Computed values

Compound; Symmetry; System; Method; Remark; E_surf [J/m2]
Al₂Ba₃GeSi; Imm2; (010)-oriented surface, 12.5 Å thick film; HISS; doubtful: it includes the strain energy of another functional's geometry; 0.80
MoRu2Ni2; I4mm; (110) surface, 5.5 Å film; r2SCAN meta-GGA; -; 2.73
CaYAuSn; F-43m; (110) surface, 5.2 Å film; HISS+SOC; doubtful: it includes the strain energy of another functional's geometry; 0.65
Al₃Hf₃Pd₂Rh; P-62m; (10-10)-oriented surface, 12.4 Å thick film; r2SCAN meta-GGA; -; 2.11
I₆Rb₂Re; Fm-3m; (111)-oriented surface, 19.4 Å thick film; r2SCAN meta-GGA; not the ground state; 0.06
HgS₃Zn₂; P3m1; (11-20)-oriented surface, 9.7 Å thick film; TM; doubtful: it includes the strain energy of another functional's geometry; 0.37
LiPdH; P4/mmm; (110) surface, 15.6 Å film; r2SCAN meta-GGA; -; 0.98
Ga₂IrLaPd; P4/nmm; (100)-oriented surface, 4.3 Å thick film; HSE06 hybrid DFT; doubtful: it includes the strain energy of another functional's geometry; 1.04